Calculated properties

Task: estimate the harmonic transition-state theory on r²SCAN+rVV10//rev-vdW-DF2 result for the reaction Ru(tmm)* + O* → Ru* + CH2C(CH2)CH2O* on Ru(10-15) (tmm: trimethylenemethane) (remark: the same calculation in rev-vdW-DF2 missed its lab check on barriers; only an estimate, as no saddle converged).
Answer: log10 of the site-normalized forward rate constant in s⁻¹ at unit coverages, 200 °C -13.2, log10 of the site-normalized forward rate constant in s⁻¹ at unit coverages, 300 °C -8.7, log10 of the site-normalized forward rate constant in s⁻¹ at unit coverages, 400 °C -5.5 and log10 of the reverse reaction rate per site in s⁻¹ at unit coverages and 300 °C 2.9

Q: What does harmonic transition-state theory on rev-vdW-DF2 give for the reaction Mo(CH2CHCH2)Cp(CO)2* → Mo(CH2CHCH2)(CO)2* + (Cp)* on Mo(321) (remark: this method missed its lab check on barriers; the barrier may be far too high, as the path may not begin at the reactant's lowest pose)?
A: The log10 k_fwd (s⁻¹) at 200 °C is 2.5, the log10 k_fwd (s⁻¹) at 300 °C is 4.6, the log10 k_fwd (s⁻¹) at 400 °C is 6.1, the log10 of the reverse reaction rate per site in s⁻¹ at unit coverages and 300 °C is -8.5 and the log10 of the reactive sticking coefficient at 300 °C is 0.0.

Q: What does harmonic transition-state theory on r²SCAN+rVV10//rev-vdW-DF2 give for H loss from SiH2* to give SiH* and H* on the Si-terminated (210) facet of TiSi (axis convention b < c < a) (remark: the same calculation in rev-vdW-DF2 missed its lab check on barriers)?
A: The log10 k_fwd (s⁻¹) at 200 °C is 7.2, the log10 k_fwd (s⁻¹) at 300 °C is 8.3, the log10 k_fwd (s⁻¹) at 400 °C is 9.1 and the log10 of the reverse reaction rate per site in s⁻¹ at unit coverages and 300 °C is 10.7.

Q: What does harmonic transition-state theory on RPBE//rev-vdW-DF2 give for the decomposition AlF3* → AlF2* + F* over Al-terminated γ-TiAl(110)?
A: The log10 k_fwd (s⁻¹) at 200 °C is 6.0, the log10 k_fwd (s⁻¹) at 300 °C is 7.3, the log10 k_fwd (s⁻¹) at 400 °C is 8.2, the log10 of the reverse reaction rate per site in s⁻¹ at unit coverages and 300 °C is 11.4 and the log10 of the reactive sticking coefficient at 300 °C is 0.0.

Task: estimate the harmonic transition-state theory on r²SCAN+rVV10//rev-vdW-DF2 result for the reaction RuH2(PF3)* → RuH2* + PF3* on Ru/Si-terminated CsCl-type RuSi(110) (remark: the same calculation in rev-vdW-DF2 missed its lab check on barriers; no saddle was found on the path).
Answer: log10 k_fwd (s⁻¹) at 200 °C 6.5, log10 k_fwd (s⁻¹) at 300 °C 7.8, log10 k_fwd (s⁻¹) at 400 °C 8.7 and log10 of the reverse reaction rate per site in s⁻¹ at unit coverages and 300 °C 9.3

Q: What does harmonic transition-state theory on optB88-vdW//rev-vdW-DF2 give for the surface reaction AlH(CH3)2(ads) + NiCl2(ads) → AlH(CH3)2Cl(ads) + NiCl(ads) on Al/Ni-terminated NiAl(110) (remark: the same calculation in rev-vdW-DF2 missed its lab check on barriers; only an estimate, as no saddle converged; further bonds break past the saddle)?
A: The log10 of the site-normalized forward rate constant in s⁻¹ at unit coverages, 200 °C is 1.4, the log10 of the site-normalized forward rate constant in s⁻¹ at unit coverages, 300 °C is 3.2, the log10 of the site-normalized forward rate constant in s⁻¹ at unit coverages, 400 °C is 4.5 and the log10 of the reverse reaction rate per site in s⁻¹ at unit coverages and 300 °C is 6.6.

Task: estimate the harmonic transition-state theory on optB88-vdW//rev-vdW-DF2 result for H loss from SiH4* to form SiH3* and H* on the Si-terminated (111) facet of C54-type TiSi2 already bearing 17.6 Ti adatoms per nm² (1.36 nm² cell) (remark: the same calculation in rev-vdW-DF2 missed its lab check on clean surfaces' barriers; an adsorbed state may be short-lived; it may split as it lands; the program warned about an electronic state; the saddle is mainly another motion than the bond's breaking).
Answer: log10 k_fwd (s⁻¹) at 200 °C 12.0, log10 k_fwd (s⁻¹) at 300 °C 12.0 and log10 k_fwd (s⁻¹) at 400 °C 12.0

Q: What does harmonic transition-state theory on RPBE//rev-vdW-DF2 give for the reaction Rh(acac)(cod)* → Rh(cyclo[CH2CH2CHCHCH2CHCHCH])(acac)* + H* on Rh(111) precovered with 2.5 CH3 per nm² (1.57 nm² cell, acac: acetylacetonate, cod: 1,5-cyclooctadiene) (remark: the layer rearranges into a higher form than its reference, and a lower one may exist; the search may have missed a lower arrangement of the layer; may be too fast, as any rise to the separated fragments isn't counted; the reactant is unbound in this method, so this means little)?
A: The log10 k_fwd (s⁻¹) at 200 °C is 0.7, the log10 k_fwd (s⁻¹) at 300 °C is 2.8 and the log10 k_fwd (s⁻¹) at 400 °C is 4.3.